PET-OMat-S+D3(BJ) (machine-learned potential) gives a neutral I vacancy defect (Vac<sub>I</sub>) (next to 1 K, 3 Rb and 2 Tl) in Rb<sub>2</sub>KTlI<sub>4</sub> (P2/m) (vs. pure elements, 32 atoms/cell) a formation energy of 2.99 eV.